Computed values

When HfGa2-type Al2Ti (5 GPa) is calculated with PBEsol+DMFT, the largest long-lived d-shell local moment in the paramagnetic state is 0.094 μ_B, the largest instantaneous d-shell magnetic moment is 1.650 μ_B and the quasiparticle mass renormalization is 1.138.

When tetragonal CuTiSiP (P4/nmm) is calculated with GAM, the V/N is 12 Å^3/atom.